Task: estimate the r²SCAN result for In2Al5P3As4 (R3m, no. 160) (-3% uniaxial strain along [0001]).
Answer: cell volume per atom 22.9 Å3/atom

Q: What does MACE-MPA-0 (machine-learned potential) give for BeHg4SSe4 (R3m)?
A: The elastic stiffness c44 is 12.83 GPa, the ν (Hill average) is 0.371, the isotropic aggregate VP is 3.032 km/s, the vt (polycrystal) is 1.375 km/s and the elastic Debye temperature θD is 153.3 K.